Simulation summary

## TaMoS<sub>2</sub>Se<sub>2</sub> [P-6m2], substitutional I on the S site (I<sub>S</sub>), 1 in 8
PBE+D3(BJ) results
electronic density of states near the Fermi level (within about 0.4 eV): 0.278 states/eV per atom

## VTaFe<sub>2</sub>O<sub>8</sub> [Amm2]
DFT-r2SCAN results
largest single-site spin moment (m<sub>max</sub>): 4.139 μ_B
mixing energy relative to FeVO<sub>4</sub> and FeTaO<sub>4</sub> in the Cmcm structure: 7.144 meV per atom

## (001) B1 niobium carbide surface, 8.9 Å film
DFT-PBEsol results
E<sub>surf</sub>: 1.72 J m⁻²
measured: NbC (Fm-3m): mean surface energy 2.35 J/m²

## LuRbSe<sub>2</sub> [R-3m]
HSE06@PBE results
theoretical widest gap in the density of states around E<sub>F</sub>: 2.907 eV
theoretical E<sub>LUMO</sub> − E<sub>HOMO</sub>: 2.907 eV

## (11-20) Al<sub>4</sub>As<sub>3</sub>Sb surface [R3m], 10.4 Å film
DFT-HSE06 results
theoretical VBM–CBM gap: 1.17 eV

## barium titanate (BaTiO<sub>3</sub>) [Pmm2], substitutional F on the O site (F<sub>O</sub>) (site 2 of 3), under +0.8% of biaxial strain in the (100) plane, 1 in 24
DFT-PBEsol results
energy of substitution: -0.52 eV

## (11-20) YRbS<sub>2</sub> surface [R-3m], 8.2 Å film
HSE06@PBE results
theoretical minimum direct band gap: 3.607 eV

## NbTaLiNaO<sub>6</sub> [R3], substitutional Mn on the Li site (Mn<sub>Li</sub>), 1 in 4
DFT-PBEsol results
unit-cell parameter a: 5.355 angstrom
unit cell dimension c: 13.75 angstrom
average distance from the dopant site to its 6 nearest neighbors: 2.224 angstrom
volumetric strain based on volume per atom: 0.354 %